Calculated properties

Al2NbN4H2 [P63/mmc] was studied in DFT-r2SCAN, where its bulk modulus B equals 78 GPa.
Within r2SCAN+rVV10, Cd5Mg2Sb2Te4(11-1) [C2/c] (remark: perhaps lowered by a distortion) is found to have a surface formation energy of 0.46 J m-2.
Within r2SCAN with spin-orbit coupling, ΔSCF scaled to measurement, F4La2LiO8Ta2Y [C2/c] is found to have a Bi³⁺ A-band absorption energy of 4.78 eV.
InNO4 [P-1] was studied in rev-vdW-DF2, where its V/N equals 13.3 A^3/atom.
Within DFT-r2SCAN, B2CaCu2O6 [I-42m] is found to have a V/N of 11.4 A^3/atom.
Within DFT-HSE06, B6LiSi [R-3m] is found to have a calculated band-gap energy of 2.36 eV.
Within DFT-r2SCAN, H4KY [R-3m] is found to have an E_f of -0.47 eV/atom.
Al7As16Ga8Pb [Fmm2] was studied in DFT-r2SCAN, where its bulk modulus B equals 70 GPa.